First-principles data

## PbBiVO5 (space group P-1), at 5 GPa
HSE06 results
computed Eg: 3.7 eV

## SrPbFeTaO6 (space group #216)
vdW-DF results
remark: not the ground state; doubtful: it includes the strain energy of another functional's geometry
heat of formation: -2.4 eV atom⁻¹

## ordered FrCs0.5K1.5Br3 (space group #12)
PET-MAD-S 1.6 (machine-learned potential) results
bulk modulus B0: 12 GPa

## sodium calcium phosphide NaCaP (space group #129)
PET-MAD-S 1.6 (machine-learned potential) results
bulk modulus B0: 42 GPa

## ordered BaAg4Zn0.5Hg0.5 (space group #187)
HSE06 results
computed Eg: 0.0 eV

## cesium potassium copper arsenide Cs2KCu3As2 (space group #166)
PBEsol results
heat of formation: -0.2 eV atom⁻¹

## tungsten niobium carbide WNb3C3 (space group #160)
HSE06 results
density of states N(E) averaged over approximately EF ± 0.2 eV: 0.295 states/eV per atom

## SnGe2Br6 (space group #12)
r2SCAN+rVV10 results
remark: doubtful
harmonic mean of the directional hole effective masses: 1.579 m_0

## PbHfO3 (space group R3m)
PBEsol results
remark: without LO-TO splitting
highest Γ-point phonon frequency: 579 cm⁻¹

## ZrFe4Pd intermetallic (space group #216)
rev-vdW-DF2 results
net magnetization: 1.3 μ_B/atom

## BaAu2Cu3 intermetallic (space group #191)
LDA results
density of states N(E) averaged over approximately EF ± 0.2 eV: 0.392 states/eV per atom

## AgAsF4 (space group #123)
SevenNet-l3i5 (machine-learned potential) results
mean atomic volume: 14 Å³/atom